{"formula": "HfSn2S5Se", "sg": "Cm", "xc": "DFT-LDA", "remark": "doubtful: it includes the strain energy of another functional's geometry", "E_mix (ref. Hf3S5Se and Sn3S5Se, both Cm) [meV/atom]": 36.44}